First-principles data

## SnPb3S4 (No. 166), at 6 GPa
PET-MAD-S 1.6 (machine-learned potential) results
remark: without LO-TO splitting
maximum zone-center phonon frequency (no LO-TO splitting): 271 cm-1